* MoReS$_{4}$ (molybdenum rhenium sulfide) [C2/m, monoclinic], 2D form, 3L: PBE+D3(BJ) average nearest-neighbour interatomic distance 2.386 Å, separation of the outermost nuclei along the surface normal 15.38 Å, mean interlayer distance 6.039 Å
* wurtzite SiGe, neutral germanium vacancy, 48-atom supercell, Ge-rich conditions: PET-OMat-S (machine-learned potential) ΔE$_{f}$ 3.41 eV
* TiBrCl [P4/nmm]: WC largest on-site spin moment 2.170 μ_B
* NbIrSi (niobium iridium silicide) [Pnma, orthorhombic]: revPBE computed E$_{gap}$ 0.00 eV
* cubic SnCs$_{2}$Br$_{6}$, substitutional selenium impurity at the bromine site, x_Se = 4.17%: DFT (PBEsol) total spin magnetic moment of the cell 0.999 μ_B, largest on-site spin moment 0.449 μ_B
* Al6As4SbP [Cm], (010) surface, 18.4 Å film: DFT (PBE) IP 5.17 eV
* InGa2As3 [P3m1], neutral Ga-on-As antisite (next to 3 Ga and 1 In), 24-atom cell, from the pure elements: AM05 (remark: doubtful: it includes the strain energy of another functional's geometry) ΔE$_{f}$ 1.61 eV
* chalcopyrite ZnSiP$_{2}$(110) surface [I-42d, tetragonal], 7.6 Å thick film: DFT-LDA IP 5.72 eV